{"formula": "NiAl(110) (clean surface)", "case": "Cl atom (bonded to Ni and 2 Al of the surface) of reacted PCl3 (split into P (on Al and Ni) and 3 × Cl (on Al and Ni)), areal coverage of 1.08 per square nanometer", "xc": "r²SCAN+rVV10", "remark": "other products may be lower", "bond length Cl-Ni (to the surface) [Å]": 2.42, "shortest bond length Cl-Al (to the surface) [Å]": 2.45, "longest bond length Cl-Al (to the surface) [Å]": 2.46, "height above the adsorbate-free surface's top heavy atom [Å]": 1.8}